Simulation summary

Formula & Symmetry & Theory & V/N [A^3/atom] \\
\hline
BrCl$_{2}$Rb & R$\bar{3}$m, No. 166 & DFT (LDA) & 26.8 \\